Formula; Case; Method; Remark; Result
gas-phase dissociative electron attachment e⁻ + CoMe → Co⁻ + CH3; -; B2GP-PLYP-D3(BJ)//ωB97X-D3(BJ); "not checked against measurements; spin-contaminated; an electronic state is unsure"; thermodynamic threshold energy at 0 K 0.88 eV
bare C54-TiSi2(001); "tetrakis(dimethylamido)hafnium adsorbed on a full inhibitor layer of aniline (bound by aniline → C6H6N* + H*; 4.5 per nm²), 1.57 nm² cell"; optB88-vdW//r²SCAN+rVV10; "not checked against measurements; the slab has a lower form"; energy of molecular adsorption, with negative values meaning bound -0.83 eV